DFT results

Calculations on the band of the C-C stretch of CH bonded to two C and Ru (mixed with the bend of CH bonded to two C and Ru; the 2nd highest in wavenumber of 4 such; 5 modes per cell) at the reacting site after the step Ru(EtCp)2 → C14H17Ru* + H* (Ru(EtCp)2 dissociates at a C-H bond of an ethyl's CH3) on Ir(111), with a quarter layer of O in fcc hollows (2×2) (1.0 nm² cell) with rev-vdW-DF2 (remark: the product may have lower forms) yield an average length of the stretching bonds of 1.436 Å.
With r²SCAN+rVV10, we obtain for the band of the Si-O stretch of O bonded to Hf and Si (mixed with the bend of OH bonded to Si; 2 modes per cell) at the reacting site before the step O-H* + O-Hf(NEtMe)3* → (O)2Hf(NEtMe)2* + HNEtMe (earlier: Hf(NEtMe)4 binds at O-H and loses NEtMe as HNEtMe) on amorphous SiO2 with 4.1 OH per nm² (1.5 nm² cell) (remark: one small patch, and a learned potential made the glass) an average length of the stretching bonds of 1.612 Å, a longitudinal Cartesian force constant between the bonded atoms of 26.2 eV/Å² and a proportion of the band due to the named motion of 31 %.
With PBEsol, we obtain for the band of the antisymmetric N-H stretch of weakly hydrogen-bonded NH2 bonded to Hf and Si (2 modes per cell) at the reacting site after the step N-HfCl3* + N2H4 → N-HfCl2(NHNH2)* + HCl (earlier: HfCl4 binds at N-H and loses Cl as HCl) on β-Si3N4(0001) with surface densities of 6.0 nm⁻² for NH2 and 6.0 nm⁻² for NH (1.5 nm² cell) (remark: the product may have lower forms) an average length of the stretching bonds of 1.025 Å.
Calculations on the band of the symmetric C-H stretch of CH3 bonded to Al (one mode per cell) at the reacting site after the step SiMe3* → SiMe2* + Me* (earlier: SiMe3(NMe2) dissociates at its bond to NMe2) on bare aluminum (111) substrate (1.1 nm² cell) with r²SCAN+rVV10 (remark: the product may have lower forms) yield an average length of the stretching bonds of 1.097 Å and a longitudinal Cartesian force constant between the bonded atoms of 29.5 eV/Å².
With r²SCAN+rVV10, we obtain for the band of the Mo-N stretch of NH bonded to two Hf and Mo (mixed with the skeletal bend at Hf bonded to N and five O; one mode per cell) at the reacting site after the step N-H* + MoO2Cl2 → N-MoO2Cl* + HCl on aminated m-HfO2(001) carrying 3.8 μ2-NH2 and 3.8 μ2-OH per nm² (1.1 nm² cell) (remark: the product may have lower forms) an average length of the stretching bonds of 2.063 Å, a longitudinal Cartesian force constant between the bonded atoms of 7.6 eV/Å² and a proportion of the band due to the named motion of 33 %.
With r²SCAN+rVV10, we obtain for the band of the Mo-O stretch of O bonded to C and three Mo (the higher in wavenumber of 2 such; one mode per cell) at the reacting site before the step OMe* → O* + CH3* (earlier: OMe is adsorbed alone) on bare molybdenum (110) substrate (1.1 nm² cell) an average length of the stretching bonds of 2.132 Å, a longitudinal Cartesian force constant between the bonded atoms of 7.9 eV/Å² and a proportion of the band due to the named motion of 79 %.
Calculations on the band of the Ge-H stretch of GeH3 bonded to Si (4 modes per cell) at the reacting site after the step Ge2H6(g) → GeH3* + GeH3* (at two top atoms that face each other across a trough (bare Si and bare Si)) on otherwise H-passivated (110) surface of Si (1.3 nm² cell) with PBEsol (remark: the product may have lower forms) yield an average length of the stretching bonds of 1.538 Å.
With PBEsol, we obtain for the band of the N-H stretch of hydrogen-bonded NH bonded to three Al (one mode per cell) at the reacting site after the step O-H* + HfCl4 → O-HfCl3* + HCl on OH/H-terminated AlN(10-10) (one OH on each surface Al, one H on each surface N) (0.9 nm² cell) (remark: the product may have lower forms) an average length of the stretching bonds of 1.046 Å.
Calculations on the band of the antisymmetric C-H stretch of CH3 bonded to In (4 modes per cell) at the reacting site after the step InMe3 → InMe2* + Me* on bare rhodium (111) substrate (1.0 nm² cell) with r²SCAN+rVV10 (remark: the product may have lower forms) yield an average length of the stretching bonds of 1.092 Å and a longitudinal Cartesian force constant between the bonded atoms of 30.7 eV/Å².
With PBEsol, we obtain for the band of the antisymmetric W-C stretch of C bonded to O and W (one mode per cell) at the reacting site after the step W(CO)6 → W(CO)5* + CO* on bare ruthenium (0001) substrate (1.0 nm² cell) (remark: the product may have lower forms) an average length of the stretching bonds of 2.024 Å.
Calculations on the band of the In-Cl stretch of Cl bonded to In (one mode per cell) at the reacting site after the step MoO2Cl2 → MoO2Cl* + Cl* on bare InP(110) (1.5 nm² cell) with PBEsol (remark: the product may have lower forms) yield an average length of the stretching bonds of 2.375 Å.
With rev-vdW-DF2, we obtain for the band of the S-C stretch of CH2 bonded to C and S (one mode per cell) at the reacting site after the step EtSH → SEt* + H* (EtSH dissociates at a bond to H) on bare cobalt (0001) substrate (0.8 nm² cell) (remark: the product may have lower forms) an average length of the stretching bonds of 1.860 Å.
Calculations on the band of the antisymmetric C-H stretch of CH3 bonded to N (the lower in wavenumber of 2 such; 2 modes per cell) at the reacting site before the step O-H* + O-SiMe2(NMe2)* → (O)2SiMe2* + HNMe2 (earlier: SiMe2(NMe2)2 binds at O-H and loses NMe2 as HNMe2) on hydroxylated α-Al2O3(0001) with a bridging OH density of 15.3 nm⁻² (1.4 nm² cell) with PBEsol yield an average length of the stretching bonds of 1.109 Å.
With r²SCAN+rVV10, we obtain for the band of the antisymmetric Si-C stretch of CH3 bonded to Si (mixed with the rock of CH3 bonded to Si; one mode per cell) at the reacting site after the step SiMe3(NMe2) → SiMe3* + NMe2* on Ga2O3(010) (β phase, clean surface) (1.4 nm² cell) (remark: the product may have lower forms) an average length of the stretching bonds of 1.867 Å, a longitudinal Cartesian force constant between the bonded atoms of 14.7 eV/Å² and a proportion of the band due to the named motion of 59 %.
With PBEsol, we obtain for the band of the symmetric C-H stretch of CH3 bonded to Al (2 modes per cell) at the reacting site before the step O-H* + O-AlMe2* → (O)2AlMe* + CH4 (earlier: AlMe3 monomer binds at O-H and loses Me as CH4) on amorphous InGaZnO4 slab bearing 6.9 OH per square nanometer of surface (1.2 nm² cell) (remark: one small patch, and a learned potential made the glass) an average length of the stretching bonds of 1.107 Å.
Calculations on the band of the In-O stretch of O bonded to In and Mo (mixed with the Mo-Cl stretch of Cl bonded to Mo; one mode per cell) at the reacting site after the step O-H* + MoO2Cl2 → O-MoO2Cl* + HCl on hydroxylated bixbyite In2O3(111), with 3.4 bridging OH per nm² (1.8 nm² cell) with rev-vdW-DF2 (remark: the product may have lower forms) yield an average length of the stretching bonds of 2.346 Å.
With r²SCAN+rVV10, we obtain for the band of the Ga-O stretch of OH bonded to Ga (4 modes per cell) at the reacting site after the step O-H* + MoO2Cl2 → O-MoO2Cl* + HCl on OH/H-terminated GaAs(110) (one OH on each surface Ga, one H on each surface As) (1.4 nm² cell) (remark: the product may have lower forms) an average length of the stretching bonds of 1.817 Å and a longitudinal Cartesian force constant between the bonded atoms of 17.5 eV/Å².
Calculations on the band of the O-H stretch of OH bonded to two Zr (one mode per cell) at the reacting site after the step O-H* + MoO2Cl2 → O-MoO2Cl* + HCl on hydroxylated monoclinic ZrO2(001) (bridging OH density 7.5 nm⁻²) (1.1 nm² cell) with r²SCAN+rVV10 (remark: the product may have lower forms) yield an average length of the stretching bonds of 0.960 Å and a longitudinal Cartesian force constant between the bonded atoms of 50.5 eV/Å².